## SiO2 (amorphous, surface OH: 4.1 nm⁻²), band of the O-H stretch of hydrogen-bonded OH bonded to Si (the higher in wavenumber of 2 such; 2 modes per cell) at the reacting site after the step O-SiHCl2* + H2O → O-SiHCl(OH)* + HCl (earlier: SiHCl3 binds at O-H and loses Cl as HCl), cell area 1.5 nm²
r2SCAN+rVV10 results
remark: such values missed their lab check in r2SCAN+rVV10; one small patch, and a learned potential made the glass; the product may have lower forms; rough for a hydrogen-bonded group
anharmonic frequency (Morse estimate): 3238 cm^-1

## β-Si3N4(0001) with surface densities of 6.0 nm⁻² for NH2 and 6.0 nm⁻² for NH, band of the N-H stretch of hydrogen-bonded NH bonded to two Si (the higher in wavenumber of 2 such; one mode per cell) at the reacting site after the step N-H* + SiMe3Cl → N-SiMe2Cl* + CH4, cell area 1.5 nm²
r2SCAN+rVV10 results
remark: such values missed their lab check in r2SCAN+rVV10; the product may have lower forms; rough for a hydrogen-bonded group
anharmonic frequency (Morse estimate): 3134 cm^-1

## AlN(10-10), with one OH on each top Al and one H on each top N, band of the O-H stretch of weakly hydrogen-bonded OH bonded to Al (6 modes per cell), 0.9 nm² cell
r2SCAN+rVV10 results
remark: rough for a hydrogen-bonded group
anharmonic frequency (Morse estimate): 3558 cm^-1

## hydroxylated α-Al2O3(0001), with 15.3 bridging OH per nm², band of the O-H stretch of hydrogen-bonded OH bonded to two Al (the lower in wavenumber of 2 such; one mode per cell) at the reacting site after the step O-H* + O-MoF5* → (O)2MoF4* + HF (earlier: MoF6 binds at O-H and loses F as HF), 1.4 nm² cell
r2SCAN+rVV10 results
remark: such values missed their lab check in r2SCAN+rVV10; the product may have lower forms; rough for a hydrogen-bonded group
anharmonic frequency (Morse estimate): 3371 cm^-1